Computed values

An O atom (bonded to 1 Ga and 2 Zn; 3.16 Å from the defect) at interstitial H (charge +1; as a hydroxyl; nearest metals Zn at 2.4 Å, Zn at 2.4 Å, In at 2.6 Å, Zn at 2.7 Å and In at 2.9 Å) in a-InGaZnO4 obtained at a quenching rate of 3 K ps⁻¹ was studied in r2SCAN (remark: not checked against measurements; a learned potential made the glass; without the cell's charged background, about 0.2 eV higher per unit of positive charge; with the core hole its sign may differ), where its O 1s binding energy shift without final-state effects, relative to the O average in the defect-free film equals -0.69 eV and its initial-state oxygen 1s core-electron binding energy minus that of the same atom without the defect equals 0.04 eV.